Calculated properties

Compound; Space group; Theory; Atomic volume [Å3/atom]
La7Mo7O30; R3, no. 146; r²SCAN+U; 13.2